Simulation summary

| formula | space group | case | theory | remark | computed energy band gap [eV] |
|---|---|---|---|---|---|
| tin | - | slab model of the (110) surface, t ≈ 8 Å, outermost Sn atoms replaced with Ge | r2SCAN | - | 0.00 |
| (010) HfO8Ti2V surface | Immm | 9.8 Å thick | HISS | doubtful: the run may have ended in a false, metastable or unconverged electronic or spin state | 0.00 |